DFT results

With GGA-PBEsol, we obtain for MgBe5S2Te4 (space group P3m1, #156) (+3% axial strain in the [0001] direction) a volume of 21.2 Å³/atom.
Calculations on MgYIr2Ga2 (space group P-3m1, #164) ((0001)-plane biaxial strain: +2%) with r²SCAN+D3(BJ)-ATM+SOC yield a volume of 17.7 Å³/atom.
With GGA-PBEsol, we obtain for InAlAsSb (space group Pmmn, #59) a volume of 22.4 Å³/atom.
Calculations on Mg2AuN (space group R3m, #160) with PET-MAD-S 1.6 (machine-learned potential) yield a volume of 14.3 Å³/atom.